Calculated properties

| crystal | symmetry | functional | states at the Fermi level per eV per atom of its element (Ca 3d) | states at the Fermi level per eV per atom of its element (Ni 3d) | states at the Fermi level per eV per atom of its element (Ga 4s) | states at the Fermi level per eV per atom of its element (Ga 4p) |
|---|---|---|---|---|---|---|
| CaNi2Ga2 | P4/nmm | DFT (r2SCAN) | 0.36 | 0.67 | 0.066 | 0.46 |